formula & symmetry & system & functional & remark & A_iso(⁵¹V) [MHz] & vanadium-51 axial hyperfine parameter b (with A∥ = a + 2b) [MHz] \\
\hline
4H-silicon carbide & P6₃mc & vanadium-for-Si substitution complexed with a vacancy on the Si sublattice, 4H polytype, charge -2, spin 1/2, on the hexagonal site of Si and the quasi-cubic site of Si, about C1 symmetry, nucleus: V with 4 C at 1.77 to 2.08 Å, part of the defect, 4.38 Å from the atom with the most spin & r2SCAN on HSE06 geometries & transition-metal guests' couplings missed their lab check; the ground state is unsure; the orbital term is left out, and may be large & -0.76 & 2.62 \\